Computed values

[r2SCAN ΔSCF on r2SCAN+rVV10 geometries] hydroxylated m-ZrO2(001) slab with 7.5 bridge-bonded OH per nm² of surface, surface Zr atom (bonded to 7 O; 1.5 Å below the surface's top heavy atom; one of 4 alike) (remark: its lab check passed, but had no case like this; less sure for a transition metal in a compound): zirconium 3d5/2 core-electron binding energy shift (ΔCEBE) from the same level in the substrate = 0.14 eV, Zr 3d5/2 CLS in the initial-state approximation, relative to the substrate peak = -0.05 eV, final-state contribution to the Zr 3d5/2 core-level shift relative to the substrate peak = 0.19 eV